Simulation summary

formula & case & method & d(Ce–O_carboxyl) [Å] & shortest Ce–O(aqua) bond length [Å] & max. cerium–water bond length r(Ce–O$_{w}$) [Å] \\
\hline
aqueous [Ce(C2H3O3)(H2O)7]²⁺ & dodecahedral, doublet, ligand bound by 1 carboxyl O, protonated at alcohol O; ligand, in any protonation state: glycolate & B3LYP-D4/C-PCM with no outer waters & 2.448 & 2.561 & 2.612 \\